{"formula": "amorphous InGaZnO4 (cooled at 270 K/ps)", "case": "Zn atom (bonded to 4 O at 1.91 to 2.25 Å), defect-free, quenched sample 7", "xc": "LAK on r2SCAN geometries", "remark": "such values missed their lab check; a learned potential made the glass", "nuclear quadrupole coupling constant C_Q of ⁶⁷Zn [MHz]": -28.3}
{"formula": "amorphous In-Ga-Zn oxide (In:Ga:Zn = 3:1:2)", "case": "Zn atom (bonded to 4 O at 1.90 to 2.03 Å), defect-free, quenched sample 1", "xc": "r²SCAN", "remark": "such values missed their lab check; a learned potential made the glass", "nuclear quadrupole coupling constant C_Q of ⁶⁷Zn [MHz]": 35.0, "electric field gradient asymmetry parameter": 0.19}
{"formula": "amorphous ternary oxide containing gallium and zinc in a mole ratio of 1 to 5", "case": "Zn atom (bonded to 4 O; 3.77 Å from the defect) at interstitial H (charge -1; as a hydroxyl; nearest metals Ga at 2.4 Å, Zn at 2.5 Å, Zn at 2.5 Å, Zn at 2.6 Å and Zn at 3.0 Å)", "xc": "r²SCAN", "remark": "such values missed their lab check; a learned potential made the glass; it may ionize in a larger cell; metals trap two of the electrons, and in HSE06 such forms are almost never as stable as charge +1; includes a lasting rearrangement of the glass", "nuclear quadrupole coupling constant C_Q of ⁶⁷Zn [MHz]": -19.8, "electric field gradient asymmetry parameter": 0.69}
{"formula": "a-InGaZnO (In:Ga:Zn = 5:1:6)", "case": "Zn atom (bonded to 4 O at 1.94 to 2.07 Å), quenched structure 3, no defects", "xc": "r2SCAN with semicore states", "remark": "such values missed their lab check; a learned potential made the glass", "nuclear quadrupole coupling constant C_Q of ⁶⁷Zn [MHz]": 15.7}
{"formula": "a-InGaZnO (In:Ga:Zn = 10:1:1)", "case": "Zn atom (bonded to 4 O at 1.94 to 2.15 Å), quenched structure 2, no defects", "xc": "r²SCAN", "remark": "such values missed their lab check; a learned potential made the glass", "nuclear quadrupole coupling constant C_Q of ⁶⁷Zn [MHz]": 37.7, "electric field gradient asymmetry parameter": 0.29}
{"formula": "amorphous ternary oxide containing gallium and zinc in a mole ratio of 1 to 1", "case": "Zn atom (bonded to 4 O; 3.30 Å from the defect) at interstitial H (charge -1; as H on metal; nearest metals Ga at 1.6 Å, Ga at 2.2 Å, Ga at 3.0 Å, Zn at 3.1 Å and Zn at 3.3 Å)", "xc": "r²SCAN", "remark": "such values missed their lab check; a learned potential made the glass; usually not the lowest form at this charge; the sign means little, as η is near 1", "nuclear quadrupole coupling constant C_Q of ⁶⁷Zn [MHz]": 19.2, "electric field gradient asymmetry parameter": 0.99}
{"formula": "amorphous In-Ga-Zn oxide (In:Ga:Zn = 1:1:2)", "case": "Zn atom (neighbours O at 1.97, 2.03 and 2.11 Å; H at 1.64 Å; nearest metal Zn at 2.77 Å; 1.64 Å from the defect) at interstitial H (charge -1; as H on metal; nearest metals Zn at 1.6 Å, Zn at 1.9 Å, Zn at 2.6 Å, Ga at 2.8 Å and Zn at 3.2 Å)", "xc": "r²SCAN", "remark": "such values missed their lab check; a learned potential made the glass; usually not the lowest form at this charge", "nuclear quadrupole coupling constant C_Q of ⁶⁷Zn [MHz]": 44.0, "electric field gradient asymmetry parameter": 0.28}
{"formula": "amorphous ternary oxide containing indium and zinc in a mole ratio of 1 to 1", "case": "Zn atom (bonded to 4 O; 3.17 Å from the defect) (the higher in coupling of 2 such) at an O vacancy holding two H (charge +2; as one H on metal and a hydroxyl; the missing O was bonded to 3 In and 1 Zn; nearest metals Zn at 1.9 Å, In at 2.2 Å, In at 2.2 Å, In at 2.7 Å and Zn at 3.3 Å)", "xc": "LAK on r2SCAN geometries", "remark": "such values missed their lab check; a learned potential made the glass; the structure isn't a minimum in HSE06", "nuclear quadrupole coupling constant C_Q of ⁶⁷Zn [MHz]": -14.1}
{"formula": "a-InGaZnO (In:Ga:Zn = 1:1:4)", "case": "Zn atom (bonded to 4 O at 1.90 to 2.10 Å) (the lower in coupling of 2 such), quenched structure 2, no defects", "xc": "HSE06 on r2SCAN geometries", "remark": "such values missed their lab check; a learned potential made the glass; the sign means little, as η is near 1", "nuclear quadrupole coupling constant C_Q of ⁶⁷Zn [MHz]": -23.1}
{"formula": "amorphous ternary oxide containing gallium and zinc in a mole ratio of 1 to 2", "case": "Zn atom (bonded to 4 O; 2.62 Å from the defect) at interstitial H (charge -1; as H on metal; nearest metals Zn at 1.7 Å, Zn at 1.7 Å, Zn at 2.6 Å, Ga at 2.6 Å and Zn at 3.4 Å)", "xc": "HSE06 on r2SCAN geometries", "remark": "such values missed their lab check; a learned potential made the glass; usually not the lowest form at this charge", "nuclear quadrupole coupling constant C_Q of ⁶⁷Zn [MHz]": -34.0}
{"formula": "amorphous In-Ga-Zn oxide (In:Ga:Zn = 4:1:1)", "case": "Zn atom (with a share of the trapped electrons; neighbours O at 1.97, 1.98 and 2.47 Å; nearest metal In at 2.53 Å; 2.32 Å from the defect) at interstitial H (charge -1; as a hydroxyl; nearest metals Zn at 2.3 Å, In at 2.5 Å, In at 2.6 Å, In at 2.6 Å and In at 2.8 Å)", "xc": "LAK on r2SCAN geometries", "remark": "such values missed their lab check; a learned potential made the glass; it may ionize in a larger cell; metals trap two of the electrons, and in HSE06 such forms are almost never as stable as charge +1", "nuclear quadrupole coupling constant C_Q of ⁶⁷Zn [MHz]": 38.5, "electric field gradient asymmetry parameter": 0.54}
{"formula": "a-InGaZnO (In:Ga:Zn = 2:1:1)", "case": "Zn atom (bonded to 4 O at 1.86 to 2.11 Å), quenched structure 3, no defects", "xc": "LAK on r2SCAN geometries", "remark": "such values missed their lab check; a learned potential made the glass; the sign means little, as η is near 1", "nuclear quadrupole coupling constant C_Q of ⁶⁷Zn [MHz]": -26.2}
{"formula": "amorphous ternary oxide containing indium and zinc in a mole ratio of 1 to 3", "case": "Zn atom (bonded to 4 O; 3.16 Å from the defect) at an O vacancy holding one H (charge +1; as H on metal; the missing O was bonded to 1 In and 3 Zn; nearest metals Zn at 1.9 Å, In at 2.1 Å, Zn at 2.3 Å, Zn at 2.8 Å and Zn at 3.2 Å)", "xc": "LAK on r2SCAN geometries", "remark": "such values missed their lab check; a learned potential made the glass; the sign means little, as η is near 1", "nuclear quadrupole coupling constant C_Q of ⁶⁷Zn [MHz]": 22.5}
{"formula": "a-InGaZnO (In:Ga:Zn = 1:3:6)", "case": "Zn atom (bonded to 4 O; 3.70 Å from the defect) at an O vacancy (charge +2; the missing O was bonded to 1 Ga and 2 Zn; nearest metals Zn at 1.9 Å, Ga at 2.4 Å, Zn at 2.5 Å, Ga at 2.8 Å and Zn at 3.6 Å)", "xc": "r²SCAN", "remark": "such values missed their lab check; a learned potential made the glass", "nuclear quadrupole coupling constant C_Q of ⁶⁷Zn [MHz]": 32.7, "electric field gradient asymmetry parameter": 0.64}
{"formula": "amorphous ternary oxide containing indium and zinc in a mole ratio of 1 to 2", "case": "Zn atom (bonded to 4 O at 1.90 to 2.06 Å), quenched structure 1, no defects", "xc": "r2SCAN with semicore states", "remark": "such values missed their lab check; a learned potential made the glass; the sign means little, as η is near 1", "nuclear quadrupole coupling constant C_Q of ⁶⁷Zn [MHz]": -20.6}
{"formula": "a-InGaZnO (In:Ga:Zn = 5:1:3)", "case": "Zn atom (bonded to 4 O; 3.54 Å from the defect) at an O vacancy (charge +2; the missing O was bonded to 2 In, 1 Ga and 1 Zn; nearest metals In at 2.3 Å, In at 2.3 Å, Zn at 2.5 Å, Ga at 2.9 Å and In at 3.3 Å)", "xc": "HSE06 on r2SCAN geometries", "remark": "such values missed their lab check; a learned potential made the glass; the structure isn't a minimum in HSE06; includes a lasting rearrangement of the glass", "nuclear quadrupole coupling constant C_Q of ⁶⁷Zn [MHz]": 26.9}